DFT results

Compound	Symmetry	System	Method	Remark	Result
Ta2PtPd4	#12	-	DFT (LDA)	-	mean density of states in a window of roughly ±0.2 eV centred on EF 0.548 states/eV per atom
(010) WTi2VC4 surface	#12	4.5 Å film	HSEsol	-	mean density of states in a window of roughly ±0.2 eV centred on EF 0.269 states/eV per atom
(010) Ni2SnSb surface	#57	10.2 Å film	hybrid DFT (HSE06)	-	mean density of states in a window of roughly ±0.2 eV centred on EF 0.433 states/eV per atom
ZrTiAs	-	slab model of the (100) surface, about 8 Å thick, with V for the outermost Ti	DFT-PBEsol	-	mean density of states in a window of roughly ±0.2 eV centred on EF 0.884 states/eV per atom; near-EF spin polarization -8.16 %; maximum atom-resolved spin moment 1.603 μ_B
rock-salt CeN	-	-	r2SCAN+D3(BJ)	-	mean density of states in a window of roughly ±0.2 eV centred on EF 1.180 states/eV per atom; mean Fermi speed 2.313 10⁵ m/s
(100) ordered Sb2Se0.5Te2.5 surface	#44	8.7 Å film	DFT-PBEsol	-	mean density of states in a window of roughly ±0.2 eV centred on EF 0.377 states/eV per atom
Ag7Cu	Cmmm	(100) surface, 11.7 Å film	hybrid DFT (HSE06)	-	mean density of states in a window of roughly ±0.2 eV centred on EF 0.215 states/eV per atom
V3Mo3Sb2	R32	-	v2-sregTM	-	mean density of states in a window of roughly ±0.2 eV centred on EF 0.657 states/eV per atom
V4CrMn	#123	-	r2SCAN+rVV10	-	mean density of states in a window of roughly ±0.2 eV centred on EF 0.828 states/eV per atom
NbWMoSe6	Cm	sheet, 2 layers	r2SCAN+D3(BJ)	doubtful: the average over energy may be far from the value at the Fermi level itself, and can even change the other way	mean density of states in a window of roughly ±0.2 eV centred on EF 0.444 states/eV per atom
Hf2TaAu	P4/mmm	(110) surface, 4.7 Å film	SG4	-	mean density of states in a window of roughly ±0.2 eV centred on EF 1.243 states/eV per atom
CaZn	Pm-3m	(110) surface, 10.2 Å film	DFT (r2SCAN)	-	mean density of states in a window of roughly ±0.2 eV centred on EF 0.787 states/eV per atom